Calculated properties

Within DFT-r2SCAN, MoP (P-6m2) (-1.5% biaxial strain in the (11-20) plane) is found to have a lowest zone-center optical phonon frequency (negative if imaginary) of 413.1 cm⁻¹. Ni3Ga (Pm-3m, no. 221) was studied in PET-OMat-S (machine-learned potential), where its lowest zone-center optical phonon frequency (negative if imaginary) equals 175.8 cm⁻¹. Within DFT-r2SCAN, Sc3YO6 (R-3, no. 148) is found to have a lowest zone-center optical phonon frequency (negative if imaginary) of 96.98 cm⁻¹, a mean high-frequency relative permittivity of 4.177, a directionally averaged long-wavelength refractive index of 2.044 and a Δn (ne − no) of 0.017. AgCuCdSiSe4 (I-4) (+2.4% uniaxial strain along [110]) was studied in SevenNet-0 (machine-learned potential), where its lowest zone-center optical phonon frequency (negative if imaginary) equals 35.37 cm⁻¹. MnAlSn (I4mm, no. 107) was studied in DFT (LDA), where its lowest zone-center optical phonon frequency (negative if imaginary) equals 177.1 cm⁻¹. Ba2InO3Cl (P4/nmm, no. 129) was studied in DFT-r2SCAN, where its lowest zone-center optical phonon frequency (negative if imaginary) equals 40.32 cm⁻¹, its mean high-frequency relative permittivity equals 3.821, its directionally averaged long-wavelength refractive index equals 1.955 and its Δn (ne − no) equals -0.021. Within DFT-PBEsol, Hf3Ru3BP2 (P-62m, no. 189) is found to have a lowest zone-center optical phonon frequency (negative if imaginary) of 111.0 cm⁻¹. Within CHGNet 0.3.0+D3(BJ) (machine-learned potential), cubic CaSiO3 perovskite ((110) biaxial strain, ε = +4.5%) is found to have a lowest zone-center optical phonon frequency (negative if imaginary) of 56.18 cm⁻¹. Within DFT-PBEsol, K3BiTe4 (I-43m, no. 217) is found to have a lowest zone-center optical phonon frequency (negative if imaginary) of 21.91 cm⁻¹. Within PET-OMAD-S (machine-learned potential), TaNbPt3 (Cmcm, no. 63) is found to have a lowest zone-center optical phonon frequency (negative if imaginary) of 67.20 cm⁻¹. Cs3At2IBr3Cl3 (Cm) (on the lattice of Fr3At2IBr3Cl3) was studied in DFT-r2SCAN, where its lowest zone-center optical phonon frequency (negative if imaginary) equals 26.89 cm⁻¹, its mean high-frequency relative permittivity equals 3.287 and its directionally averaged long-wavelength refractive index equals 1.813. La4CuIn3 (Pmm2, no. 25) was studied in DFT-r2SCAN, where its lowest zone-center optical phonon frequency (negative if imaginary) equals 26.34 cm⁻¹. Within PET-OMAD-S (machine-learned potential), ordered Cs0.75Rb1.25S (Pm, no. 6) is found to have a lowest zone-center optical phonon frequency (negative if imaginary) of 28.10 cm⁻¹. CdHg4S3Te2 (R3m, no. 160) was studied in DFT-r2SCAN, where its lowest zone-center optical phonon frequency (negative if imaginary) equals 15.86 cm⁻¹. K2GaScO4 (P2/m, no. 10) was studied in DFT-r2SCAN, where its lowest zone-center optical phonon frequency (negative if imaginary) equals 119.9 cm⁻¹, its mean high-frequency relative permittivity equals 3.591 and its directionally averaged long-wavelength refractive index equals 1.895. Within MACE-MPA-0 (machine-learned potential), 15R-SiC (R3m) (+1.6% biaxial strain in the (11-20) plane) is found to have a lowest zone-center optical phonon frequency (negative if imaginary) of 154.7 cm⁻¹. Within DFT-PBEsol, Ca2La4Pb2ON (I4/mmm, no. 139) (cell parameters taken from Ca2La4Sn2ON) is found to have a lowest zone-center optical phonon frequency (negative if imaginary) of 56.42 cm⁻¹. Sn2ReMoS8 (P3m1, no. 156) was studied in rVV10 (remark: doubtful: differences from other cells or methods may come from unequal k-meshes, smearings or other settings), where its lowest zone-center optical phonon frequency (negative if imaginary) equals -43.51 cm⁻¹. LiNbO3-type ZnTiO3 (R3c) (+3% biaxial strain in the (0001) plane, other dimensions held) was studied in DFT-r2SCAN, where its lowest zone-center optical phonon frequency (negative if imaginary) equals 109.8 cm⁻¹, its mean high-frequency relative permittivity equals 5.439, its directionally averaged long-wavelength refractive index equals 2.332 and its Δn (ne − no) equals -0.218. LiLaS2 (R3m, no. 160) was studied in DFT-PBEsol, where its lowest zone-center optical phonon frequency (negative if imaginary) equals 95.44 cm⁻¹. Ca4Pd4ZnCd (C2/m, no. 12) was studied in DFT-r2SCAN, where its lowest zone-center optical phonon frequency (negative if imaginary) equals 63.54 cm⁻¹. Ca2PtAuP2 (P-6m2, no. 187) was studied in SevenNet-0 (machine-learned potential), where its lowest zone-center optical phonon frequency (negative if imaginary) equals 29.92 cm⁻¹. CaBi2ZrO6 (R3, no. 146) (1.5 GPa) was studied in DFT-r2SCAN, where its lowest zone-center optical phonon frequency (negative if imaginary) equals 75.26 cm⁻¹, its mean high-frequency relative permittivity equals 5.178, its directionally averaged long-wavelength refractive index equals 2.276 and its Δn (ne − no) equals -0.071. BaAg2GeSSe3 (P1, no. 1) ([100] axis strained by +2%, remaining dimensions unchanged) was studied in DFT-r2SCAN, where its lowest zone-center optical phonon frequency (negative if imaginary) equals 34.74 cm⁻¹.